Simulation summary

rhombohedral ordered LiMg0.5Zn0.5H3 in R3, rhombohedral
functional: LDA
mean high-frequency relative permittivity: 5.207
directionally averaged long-wavelength refractive index: 2.282
optical anisotropy Δn (n_e − n_o): 0.043

cubic MgNbOsGa in F-43m, cubic
functional: PBEsol
remark: doubtful
mean high-frequency relative permittivity: 27.95
directionally averaged long-wavelength refractive index: 5.287

cubic SrCaAlTaO6 in F-43m, cubic
functional: r2SCAN+D3(BJ)
mean high-frequency relative permittivity: 4.024
directionally averaged long-wavelength refractive index: 2.006
optical anisotropy Δn (n_e − n_o): 0.000

monoclinic CsKWO2F4 in Cm, monoclinic, -1.5% (001) biaxial strain
functional: r2SCAN+D3(BJ)-ATM
mean high-frequency relative permittivity: 2.483
directionally averaged long-wavelength refractive index: 1.576

RbVN2 in I-42d
functional: PBEsol
remark: doubtful
mean high-frequency relative permittivity: 13.18
directionally averaged long-wavelength refractive index: 3.630

rhombohedral SbInO3 in R3c, rhombohedral
functional: r²SCAN
remark: doubtful
mean high-frequency relative permittivity: 4.095
directionally averaged long-wavelength refractive index: 2.024
optical anisotropy Δn (n_e − n_o): -0.066

rhombohedral ordered Mg0.2Cd0.8S0.4Se0.6 in R3m, rhombohedral, under uniaxial strain of -4.5% in the [0001] direction, other dimensions fixed
functional: PBEsol
remark: doubtful
mean high-frequency relative permittivity: 6.671
directionally averaged long-wavelength refractive index: 2.583

tetragonal InGaAlBN4 in I-4, tetragonal
functional: SOGGA
mean high-frequency relative permittivity: 6.181
directionally averaged long-wavelength refractive index: 2.486
optical anisotropy Δn (n_e − n_o): 0.030

rhombohedral LiIBr2 in R-3m, rhombohedral
functional: PBEsol
remark: doubtful
mean high-frequency relative permittivity: 5.132
directionally averaged long-wavelength refractive index: 2.265

monoclinic ordered BaCaSi0.5Ge0.5Te4 in Pm, monoclinic
functional: PBEsol
remark: doubtful
mean high-frequency relative permittivity: 8.945
directionally averaged long-wavelength refractive index: 2.991

trigonal RbAg3TeSe in P3m1, trigonal
functional: PBEsol
mean high-frequency relative permittivity: 5.864
directionally averaged long-wavelength refractive index: 2.421

trigonal Sc3In2GaN6 in P3m1, trigonal, applied [1-100]–[0001] shear of +1.12%
functional: r2SCAN+D3(BJ)
mean high-frequency relative permittivity: 6.258
directionally averaged long-wavelength refractive index: 2.502

monoclinic ordered Ba0.5Sr1.5MgSb2 in Cm, monoclinic
functional: r²SCAN
mean high-frequency relative permittivity: 8.359
directionally averaged long-wavelength refractive index: 2.891

CsRb3TeSe in I212121
functional: r2SCAN+D3(BJ)-ATM
mean high-frequency relative permittivity: 3.223
directionally averaged long-wavelength refractive index: 1.795

Li2LuYSe4 in P2/m, on the lattice of Li2LaYSe4
functional: r2SCAN+D3(BJ)
mean high-frequency relative permittivity: 5.767
directionally averaged long-wavelength refractive index: 2.401

tetragonal ordered Ba0.25Sr0.75BrI in I4mm, tetragonal
functional: PBEsol
mean high-frequency relative permittivity: 4.260
directionally averaged long-wavelength refractive index: 2.064
optical anisotropy Δn (n_e − n_o): 0.013

monoclinic ordered Cd0.25Zn0.75WO4 in P2, monoclinic
functional: SG4
mean high-frequency relative permittivity: 5.192
directionally averaged long-wavelength refractive index: 2.279

trigonal Ba3TiSn2O9 in P-3m1, trigonal
functional: r²SCAN
mean high-frequency relative permittivity: 4.676
directionally averaged long-wavelength refractive index: 2.163
optical anisotropy Δn (n_e − n_o): -0.009

NaCl in P63/mmc
functional: PBEsol
mean high-frequency relative permittivity: 2.228
directionally averaged long-wavelength refractive index: 1.493
optical anisotropy Δn (n_e − n_o): 0.033
experiment: NaCl (NaCl structure, Fm-3m): electronic permittivity = 2.25 (square of refractive index); NaCl (rock salt, Fm-3m): refractive index = 1.54 (at 2000 nm)

MgCdZnO3 in P3m1
functional: LDA+U
remark: doubtful
mean high-frequency relative permittivity: 5.212
directionally averaged long-wavelength refractive index: 2.283

rhombohedral Na2InSbI6 in R3, rhombohedral
functional: PBEsol
remark: doubtful
mean high-frequency relative permittivity: 6.714
directionally averaged long-wavelength refractive index: 2.591

rhombohedral ordered Rb0.5K0.5H in R3m, rhombohedral
functional: AM05
mean high-frequency relative permittivity: 2.854
directionally averaged long-wavelength refractive index: 1.689
optical anisotropy Δn (n_e − n_o): 0.022

tetragonal Y2SeOF2 in P4mm, tetragonal
functional: r²SCAN
mean high-frequency relative permittivity: 4.712
directionally averaged long-wavelength refractive index: 2.171

rhombohedral Cs2K2BeBi2 in R-3m, rhombohedral
functional: PBEsol
remark: doubtful
mean high-frequency relative permittivity: 5.602
isotropic average of the lattice thermal conductivity tensor at room temperature: 0.373 W/mK
lattice contribution to the thermal conductivity normal to the c axis at room temperature: 0.371 W/mK
κ_ph ∥ c at room temperature: 0.379 W/mK
isotopically pure lattice thermal conductivity κ_pure at room temperature, averaged over x, y and z: 0.373 W/mK
directionally averaged long-wavelength refractive index: 2.367

monoclinic ordered Ba1.5Sr0.5BiInS5 in Cm, monoclinic
functional: PBEsol
mean high-frequency relative permittivity: 7.327
directionally averaged long-wavelength refractive index: 2.707

monoclinic Ba4RhAsBr2 in P2/m, monoclinic
functional: r²SCAN
mean high-frequency relative permittivity: 6.401
directionally averaged long-wavelength refractive index: 2.530

monoclinic ordered MgGeP0.5Sb1.5 in C2, monoclinic
functional: HLE16
remark: doubtful
mean high-frequency relative permittivity: 11.84
directionally averaged long-wavelength refractive index: 3.440

rhombohedral NaRb2TlBr6 in R-3, rhombohedral
functional: r²SCAN
mean high-frequency relative permittivity: 3.388
directionally averaged long-wavelength refractive index: 1.841

orthorhombic Li3Cl2At in Imm2, orthorhombic, -2.4% (001) biaxial strain
functional: r2SCAN+D3(BJ)
mean high-frequency relative permittivity: 2.911
directionally averaged long-wavelength refractive index: 1.706

monoclinic LiSnBr3 in P2_1/m, monoclinic
functional: GAM
remark: doubtful
mean high-frequency relative permittivity: 4.011
directionally averaged long-wavelength refractive index: 2.003

orthorhombic Ga5N3O3 in Pmm2, orthorhombic
functional: r2SCAN+D3(BJ)
mean high-frequency relative permittivity: 4.272
directionally averaged long-wavelength refractive index: 2.067

tetragonal CsLi2F3 in I4/mmm, tetragonal
functional: r2SCAN+D3(BJ)-ATM
mean high-frequency relative permittivity: 2.306
directionally averaged long-wavelength refractive index: 1.519
optical anisotropy Δn (n_e − n_o): 0.000